Simulation summary

r2SCAN meta-GGA run on YAu2Si (Pnma) finished: nearest neighbours (Au–Si) = 2.51 Å, nearest neighbours (Y–Au) = 3.04 Å
r²SCAN+rVV10 run on Ac4SiS3 (I4/mmm) finished: nearest neighbours (Ac–Si) = 3.09 Å, nearest neighbours (Ac–S) = 3.10 Å
r²SCAN+rVV10 run on Ag2AtF·H2O (P21) finished: nearest neighbours (O–H) = 0.99 Å, nearest neighbours (H–F) = 1.55 Å, nearest neighbours (Ag–O) = 2.31 Å, nearest neighbours (Ag–F) = 2.33 Å, nearest neighbours (Ag–At) = 2.85 Å
r2SCAN meta-GGA run on Y2Ga3Sn3 (Pmmm) finished: nearest neighbours (Ga–Sn) = 3.05 Å, nearest neighbours (Ga–Ga) = 3.09 Å, nearest neighbours (Sn–Sn) = 3.10 Å, nearest neighbours (Y–Ga) = 3.10 Å
r²SCAN+rVV10 run on CsTl(SeH)2 (I4/m) finished: nearest neighbours (H–Se) = 1.48 Å, nearest neighbours (Tl–Se) = 3.27 Å, nearest neighbours (Cs–Se) = 3.61 Å
r2SCAN meta-GGA run on HoPtSn (P-62m) finished: nearest neighbours (Pt–Sn) = 2.78 Å, nearest neighbours (Ho–Pt) = 3.02 Å
r²SCAN+rVV10 run on MgTlSb (Pnma) finished: nearest neighbours (Mg–Sb) = 2.86 Å, nearest neighbours (Tl–Sb) = 3.34 Å
r²SCAN+U+rVV10 run on cesium tetrabromocuprate(II) (Pnma) finished: nearest neighbours (Cu–Br) = 2.36 Å, nearest neighbours (Cs–Br) = 3.58 Å
r2SCAN meta-GGA run on LiPt2Al (I4/mmm) finished: nearest neighbours (Li–Pt) = 2.59 Å, nearest neighbours (Pt–Al) = 2.59 Å
r2SCAN meta-GGA run on BaMg4Ga2 (Cmmm) finished: nearest neighbours (Ga–Ga) = 2.65 Å, nearest neighbours (Mg–Ga) = 2.81 Å, nearest neighbours (Ba–Ga) = 3.58 Å
r²SCAN+rVV10 run on SrPuCl6 (R-3) finished: nearest neighbours (Pu–Cl) = 2.60 Å, nearest neighbours (Sr–Cl) = 2.90 Å
r2SCAN meta-GGA run on La4RhPt (P21/m) finished: nearest neighbours (La–Rh) = 2.72 Å, nearest neighbours (La–Pt) = 2.91 Å
r²SCAN+rVV10 run on C12H14O10 (P-1) finished: nearest neighbours (H–O) = 0.98 Å, nearest neighbours (C–H) = 1.08 Å, nearest neighbours (C–O) = 1.22 Å, nearest neighbours (C–C) = 1.39 Å
r²SCAN+rVV10 run on LiTa2Te4 (C2/m) finished: nearest neighbours (Ta–Te) = 2.77 Å, nearest neighbours (Li–Te) = 2.80 Å
r²SCAN+U run on CuCm2(SO4)2(TeO3)2 (P-1) finished: nearest neighbours (S–O) = 1.46 Å, nearest neighbours (Te–O) = 1.89 Å, nearest neighbours (Cu–O) = 1.94 Å, nearest neighbours (Cm–O) = 2.36 Å
r2SCAN meta-GGA run on Cs3NdAs2O6 (P-3m1) finished: nearest neighbours (As–O) = 1.77 Å, nearest neighbours (Nd–O) = 2.39 Å, nearest neighbours (Cs–O) = 3.10 Å
r2SCAN meta-GGA run on CuPuSnS3 (P21/m) finished: nearest neighbours (Cu–S) = 2.33 Å, nearest neighbours (Sn–S) = 2.67 Å, nearest neighbours (Pu–S) = 2.79 Å
r2SCAN meta-GGA run on FeNi2Pd6 (Fmmm) finished: nearest neighbours (Fe–Pd) = 2.59 Å, nearest neighbours (Ni–Pd) = 2.59 Å
r2SCAN meta-GGA run on Sc2CoSi3 (Cm) finished: nearest neighbours (Co–Si) = 2.23 Å, nearest neighbours (Sc–Si) = 2.72 Å
r2SCAN meta-GGA run on CaCuO2 (Cmmm) finished: nearest neighbours (Cu–O) = 1.86 Å, nearest neighbours (Ca–O) = 2.32 Å
r²SCAN+rVV10 run on TlAgInCl6 (C2) finished: nearest neighbours (In–Cl) = 2.46 Å, nearest neighbours (Ag–Cl) = 2.47 Å, nearest neighbours (Tl–Cl) = 3.08 Å
r2SCAN meta-GGA run on BaHf(AsO4)2 (P-3) finished: nearest neighbours (As–O) = 1.65 Å, nearest neighbours (Hf–O) = 2.06 Å, nearest neighbours (Ba–O) = 3.03 Å
r²SCAN+rVV10 run on BaSc2Se4 (Pnma) finished: nearest neighbours (Sc–Se) = 2.66 Å, nearest neighbours (Ba–Se) = 3.24 Å
r²SCAN+U run on TlSn2VF8 (P-1) finished: nearest neighbours (V–F) = 1.92 Å, nearest neighbours (Sn–F) = 2.04 Å, nearest neighbours (Tl–F) = 2.72 Å